* polar orthorhombic HfO$_{2}$ (space group #29), oxygen divacancy, charge -1, spin 1/2, on the O site with 4 Hf at a mean 2.18 Å and the O site with 4 Hf at a mean 2.18 Å, about C1 symmetry, nucleus: Hf with 6 O at 2.04 to 2.23 Å, 3.84 Å from the atom with the most spin: HSE06 (remark: hardly checked against measurements for such a metal; this charge is never the stable one; the electron may be partly the host's own; the orbital term is left out, and may be large; the isotropic part lacks core polarization) Hf-177 isotropic HFCC 66.0 MHz, ¹⁷⁷Hf anisotropic hyperfine parameter b (A∥ = a + 2b) 5.50 MHz